First-principles data

Task: estimate the rev-vdW-DF2//r²SCAN+rVV10 result for the removal of one surface atom as InO(g) on clean InP(110) surface after uptake of 0.7 O atoms/nm² (1.47 nm² supercell) (remark: not checked against measurements; an upper bound; this coverage is unstable against its neighbours, or a lower structure was missed).
Answer: E_removal (easiest site found, any ligands from the surface) 5.19 eV